Computed values

GGA-PBE gives Co2 Ni1 Rh1 (Pmm2) an average volume per atom of 11.9 Å3/atom.